DFT results

orthorhombic LaSbSe (Imm2) / r2SCAN+rVV10 / Re εr at 633 nm wavelength 2.7 / Im(ε) at 633 nm 3.9
rhombohedral Sr2Pt2Zn15 (R-3m) / r2SCAN / Re εr at 633 nm wavelength -13 / Im(ε) at 633 nm 17